Calculated properties

Compound; Symmetry; System; Theory; Remark; Result
*SiH2Br2 → *SiH2Br + *Br on t-MoSi2(112) (tetragonal phase, Si-terminated); -; -; r²SCAN+rVV10//rev-vdW-DF2; the same calculation in rev-vdW-DF2 missed its lab check; "activation barrier from the adsorbed reactant 0.31 eV; energy of the transition state relative to the gas-phase reactant -0.18 eV"
gas-phase reaction Al(CH3O)Cl2 → AlHCl2 + HCHO; -; -; ωB97M-V//PBE0-D3(BJ); not checked against measurements; reaction enthalpy at 298 K 211.6 kJ/mol
coherent rutile TiO2/HfO2 multilayer with periodic (001) stacking; -; sublayers of 2 and 1 cation planes, respectively, stress-free P21/c structure; DD-PBE0 on r²SCAN+rVV10 geometries; "not checked against measurements; the rutile cell can't hold a distortion that may lower it; functionals give different space groups"; calculated band gap 3.60 eV
amorphous InGaZnO4 of low density (5.24 g/cm³); -; defect-free; LAK ΔSCF on r²SCAN geometries; "such values missed their lab check; a learned potential made the glass"; "change in the mean binding-energy difference O 1s less In 3d (relative to crystalline In2O3, highest of 8 quenched samples) 0.32 eV; scatter (1σ) of the change in the mean binding-energy difference O 1s less In 3d (over 8 quenched samples) 0.11 eV; change in the mean binding-energy difference O 1s less Zn 2p (relative to crystalline ZnO, mean over 8 quenched samples) -0.28 eV; change in the mean binding-energy difference O 1s less Zn 2p (relative to crystalline ZnO, lowest of 8 quenched samples) -0.39 eV; change in the mean binding-energy difference O 1s less Zn 2p (relative to crystalline ZnO, highest of 8 quenched samples) -0.07 eV; scatter (1σ) of the change in the mean binding-energy difference O 1s less Zn 2p (over 8 quenched samples) 0.11 eV"
a free-standing (001) film of 2 cation layers cut from polar orthorhombic (Pca21) ZrO2; -; polar axis c, with 2 H2O taken up on each face per 27 Å² cell, faces named by its polarization as cut; one-shot HSE06 on r²SCAN+rVV10 orbitals and geometries; "not checked against measurements; the film left that phase as it relaxed, and what it became depends on the search; sensitive to the arrangement of H; the k-mesh can miss a band edge"; "ionisation energy (polarization's positive face) 6.03 eV; ionisation energy (polarization's negative face) 6.03 eV; electron affinity (polarization's positive face) 0.67 eV; electron affinity (polarization's negative face) 0.67 eV; calculated band gap (counting any surface states) 5.36 eV"
Al3 Sc1; Pm-3m; unsupported nanowire of diameter 0.47 nm with its axis along [110], made, 6 atoms/cell, cell formula Al4Sc2; DFT (r2SCAN); not checked against measurements; "excess energy over the bulk crystal (0 K, surplus atoms referred to Sc metal) 1.437 eV/atom; excess energy per nominal surface area (0 K, surplus atoms referred to Sc metal) 1.60 J/m²"
aqueous Si–N bond cleavage in SiF3-N(SiH3)2 (Si3N4 cluster model) by H2O with the assistance of H2SO4; -; extra explicit H2O: 3, etchant: 1 mol/L, preassociated, mechanism: associative; PBE0-D3(BJ)/SMD//B3LYP-D4; this method missed its lab check; "Gibbs energy of the third intermediate relative to the separated reactants (adduct, 25 °C) 7.0 kJ/mol; Gibbs energy of the fourth transition state relative to the separated reactants (Si-O breaks and 2 H transfers, 25 °C) 47.4 kJ/mol; Gibbs energy of the fourth intermediate relative to the separated reactants (adduct, 25 °C) 16.7 kJ/mol; Gibbs energy of the fifth transition state relative to the separated reactants (Si-N breaks, 25 °C) 28.1 kJ/mol; Gibbs energy of the product complex relative to the separated reactants (25 °C) -13.0 kJ/mol"
Cu; Fm-3m; Ir substituting for Cu at the unstable stacking fault for 1/2[1-10] slip on (110); RPBE on r²SCAN geometries; not checked against measurements; "segregation energy (on the site nearest the fault plane, negative if bound) 0.269 eV; segregation energy (on the lowest site near the fault, negative if bound) 0.007 eV"
4H-SiC; -; C-site Br, Wyckoff 2b site, 4-fold coordinated by Si, mean neighbour distance 1.88 Å; DFT (r2SCAN); this charge state isn't settled; "Bader charge of the Br atom (defect charge +3) -0.90 e; Bader charge of the Br atom (defect charge 0) -0.82 e; Bader charge of the Br atom (defect charge -1) -0.82 e"
isolated Mn⁰–Xe⁰ atom pair; -; head-on approach along the lowest potential curve found, at the stated c.m. energy; scalar-relativistic ωB97M-V; not checked against measurements; "distance of closest approach (at 1 eV) 2.617 Å; distance of closest approach (at 3 eV) 2.159 Å; distance of closest approach (at 10 eV) 1.769 Å; distance of closest approach (at 30 eV) 1.448 Å; distance of closest approach (at 100 eV) 1.131 Å; distance of closest approach (at 300 eV) 0.873 Å"
6-cation-layer unsupported (112) slab of anatase TiO2 (space group I41/amd); -; 1 substitutional (NH)_O per 29 Å² of each surface; r²SCAN+rVV10; "not checked against measurements; sensitive to the arrangement of H"; "magnitude of the difference between its faces' vacuum levels 0.01 eV; change in ionisation energy from the bare film (from the bulk band edge, mean of both faces) -0.98 eV"
monoclinic P21/c phase of ZrO2 with 3.12 cat.% Si and an uncompensated O-vacancy site fraction of 1.56%; -; zero stress, one Zr31SiO63 special quasirandom structure (SQS); hybrid DFT (HSE06); not checked against measurements; "shortest edge of the pseudocubic cell 5.141 Å; middle edge of the pseudocubic cell 5.163 Å; longest edge of the pseudocubic cell 5.336 Å"